Simulation summary

Calculations on the (100) surface of GaMoO4F (space group P4/nmm) (13.6 Å film) with r2SCAN+rVV10 (remark: doubtful: it includes the strain energy of another functional's geometry) yield an E_surf of 0.6 J/m2.
With r2SCAN+D3(BJ), we obtain for the (001) surface of SrIrSi (space group P213) (12.9 Å film) an E_surf of 1.3 J/m2.
With r2SCAN meta-GGA, we obtain for a (11-20)-oriented surface of rhombohedral AgAlSe2 (silver aluminum selenide) (space group R-3m) (3.7 Å thick film) an E_surf of 0.1 J/m2.
With PET-MAD-S 1.6 (machine-learned potential), we obtain for the (110) surface of BaCd2 (space group Imma) (11.0 Å film) an E_surf of 0.6 J/m2.